DFT results

Formula; System; Theory; Remark; Result
aqueous etch step in which HF cleaves the Si-O bond of Si(OH)2-O in the ring cluster Si(OH)2O(SiH2O)2 used to model strained SiO2; 3 extra explicit H2O, [etchant] = 1 M, associative pathway; PBE0-D3(BJ)/SMD//B3LYP-D4; "this method missed its lab check; in ωB97M-V/SMD it lies below a neighboring minimum, so is no barrier from that side"; Gibbs energy of the Si–O cleavage/H-transfer transition state TS2 at 25 °C relative to the reactants at infinite separation 45.0 kJ/mol
the aqueous cleavage of the Si-N bond of Si(NH2)3-NHSi(CH3)3 (a cluster model of SiCN) by H3PO4; 3 further explicit waters, etchant at 1 mol/L, associative path; LC-ωPBE-D3(BJ)/SMD//B3LYP-D4; "this method missed its lab check; in ωB97M-V/SMD it lies below a neighboring minimum, so is no barrier from that side"; "Gibbs free energy of TS2 (2 H transfers) relative to the separated reactants at 25 °C -28.4 kJ/mol; free energy of the third activated complex (H transfer) relative to the sum of the individual reactant free energies at 25 °C -64.4 kJ/mol"